Calculated properties

Formula; Space group; Theory; Cell volume per atom [Å³ per atom]
Nb3Ti3C2; Pmm2; PET-MAD-S 1.6 (machine-learned potential); 14.7
FrGaS2; C2/c; r2SCAN; 32.5
HgAg2GeS2Te2; Fmm2; PBEsol; 26.7
Y3Se2S2; C2/m; r2SCAN; 25.5
V3SbRh12; Im-3m; PET-OMAD-S (machine-learned potential); 13.6
La2Ni2FeRuAl4; P-4m2; SevenNet-l3i5 (machine-learned potential); 17.8
Al3ZnSc3Ge2; P-62m; PBEsol; 17.3
ScK3H2F4; C2/m; HSE06; 18.1
TiMoSi4; C2/m; PBEsol; 13.9
Li3AsSSe3; Cm; HSE06; 23.0
GaPd6Sr2; C2/m; PET-OMAD-S (machine-learned potential); 18.6
ZnAgCr4Se8; F-43m; PET-OMat-S (machine-learned potential); 21.6